tetragonal Rh-Cu-Al compound RhCu<sub>4</sub>Al<sub>5</sub> in P4/m | DFT (r2SCAN) | lattice parameter along the a axis: 6.580 Å | cell parameter along the c axis: 2.995 Å | crystal density: 6.301 g/cm³ | mean nearest-neighbour (NN) spacing: 2.551 Å | minimum atomic pair distance r<sub>min</sub>: 2.550 Å
RhPd2In6 in P-3m1 | DFT (r2SCAN) | lattice parameter along the a axis: 4.541 Å | cell parameter along the c axis: 10.85 Å | crystal density: 8.610 g/cm³ | mean nearest-neighbour (NN) spacing: 2.735 Å | minimum atomic pair distance r<sub>min</sub>: 2.699 Å
Tl6SI4 in P4/mnc, Cl substituting for I, 1 in 16 | DFT (r2SCAN) | lattice parameter along the a axis: 9.293 Å | cell parameter along the c axis: 9.761 Å | ⟨d<sub>NN</sub>⟩ (dopant site, 6-fold coordination): 3.290 Å | volumetric strain based on volume per atom: -1.288 %
tetragonal calcium iron nickel silicide (CaFeNiSi<sub>2</sub>) in I-4m2, Fe-site Cr (CrFe), 1 of 5 replaced | DFT (r2SCAN) | lattice parameter along the a axis: 3.988 Å | cell parameter along the c axis: 9.813 Å | ⟨d<sub>NN</sub>⟩ (dopant site, 4-fold coordination): 2.420 Å | volumetric strain based on volume per atom: 4.275 %